Calculated properties

Be_Ta in a-Ta$_{40}$W$_{35}$Si$_{25}$, average over sites; r2SCAN meta-GGA (remark: a learned potential made the glass); Be magmom: 0 μB; nearest-neighbor distance of Be: 2.34 angstrom